Computed values

BaSnIr2O6 (C2/m), temperature: 300, mass of: Ba, mass: 40.0
functional: Boltzmann equation in the hybrid HSE06, with Ba's mass set to 40
wave-like tunneling fraction of κL at 300 K from the HSE06 Boltzmann transport equation with one element's atomic mass altered: 1.79 %
four-phonon scattering fraction for heat-carrying phonons at 300 K (BTE, HSE06, one element's mass changed): 7.7 %
median mean free path for heat conduction at 300 K from the phonon Boltzmann equation with HSE06 and a modified mass for one element: 55.5 nm
a-axis lattice thermal conductivity at 300 K (BTE, HSE06, atomic mass of one element modified): 25.74 W m⁻¹ K⁻¹
lattice thermal conductivity along the b axis at 300 K from the Boltzmann transport equation in HSE06 with the atomic mass of one element changed: 23.32 W m⁻¹ K⁻¹
HSE06 phonon thermal conductivity in the c direction at 300 K from the Boltzmann transport equation with the mass of one atomic species changed: 4.90 W m⁻¹ K⁻¹

trigonal Zn3ZrTi2N6 (P31m), gap: HSE06, wavelength: 589, thickness: 500
functional: r2SCAN with independent particles and HSE06's gap
variation of the optical absorption onset with polarisation: 0.32 eV
linear absorption coefficient at a wavelength of 589 nm: 0.00 per μm
theoretical maximum solar cell efficiency for a film 500 nm thick: 4.8 %
ion-clamped dielectric constant within the independent-particle approximation (IPA): 8.27

orthorhombic LiAl2NbN4 (Pmn2_1)
functional: r²SCAN
volumetric mass density: 3.80 g/cm³
signed distance to the hull of all other phases (positive above): 82 meV atom⁻¹
cohesive energy Ec: 5.60 eV atom⁻¹

Hg2SeS (P3m1)
functional: r²SCAN
net magnetic moment μ: 0.0 μB/atom

HgNi3O2(TeO3)2 (R-3m)
functional: r2SCAN+U
heat of formation: -1.1 eV atom⁻¹

tetragonal MgTi4N5 (I4/m)
functional: r²SCAN
volume: 9 Å3/atom

monoclinic CuMg5O6 (C2), temperature: 300
functional: HSE06
remark: without scattering by spins
Tr(κL)/3 of the isotope-pure crystal at 300 K from the phonon Boltzmann equation with HSE06: 18.36 W m⁻¹ K⁻¹

TmGeO (R-3m)
functional: r²SCAN
volumetric mass density: 8.44 g/cm³
signed distance to the hull of all other phases (positive above): -18 meV atom⁻¹

In3AlAs4 (P-43m)
functional: r2SCAN+rVV10
shear elastic modulus: 32 GPa
modulus of elasticity: 82 GPa

tetragonal ZrTiO4 (I4_1/a)
functional: r2SCAN+rVV10
net magnetic moment μ: 0.0 μB/atom

trigonal Y3CN (P3m1)
functional: r²SCAN
volumetric mass density: 4.93 g/cm³
cohesive energy Ec: 5.95 eV atom⁻¹
density of states at the Fermi level: 0.294 per eV per atom

tetragonal BaCaLa2O2F6 (P4mm)
functional: r²SCAN
heat of formation: -4.2 eV atom⁻¹

triclinic SrClF5 (P-1)
functional: PBE0
volume: 18 Å3/atom

orthorhombic Bi2Th2O6Se (Pnnm)
functional: HSE06
calculated smallest valence-to-conduction band separation at the same k-point: 1.85 eV
volumetric mass density: 9.65 g/cm³
signed distance to the hull of all other phases (positive above): 21 meV atom⁻¹

Zn16Zr15TiN32 (P3m1)
functional: r²SCAN
total (electronic + ionic) dielectric constant: 41

Ba2CuTe4 (P-4m2)
functional: r²SCAN
shear elastic modulus: 21 GPa
modulus of elasticity: 53 GPa